HSE06 hybrid DFT gives tetragonal LiBiTi₂O₆ [P4/mmm, #123] a computed energy gap of 3.5 eV.